{"compound": "ordered Cs0.5K0.5TiO6I", "space_group": "C2", "system": "(001) plane strained biaxially by +2.4%", "method": "GW (G0W0@PBE)", "theoretical lowest direct bandgap [eV]": 4.303}